According to vdW-DF2, clean c-TaN(100) substrate, distorted, after COS adsorption (0.65 intact molecules per nm²) (remark: the thin slab distorts; the surface is metastable, as it has a lower form; a bond of the surface opens) has a minimum O-Ta distance between adsorbate O and surface Ta of 1.97 Å.